First-principles data

With rev-vdW-DF2 with spin-orbit coupling, we obtain for a parallel bilayer of GaSe-type GaTe in AbbA BccB stacking (stacking listed bottom to top, anions in uppercase) (remark: not checked against measurements) a mean electrostatic potential at the upper layer's atoms minus the lower's of -52.4 mV.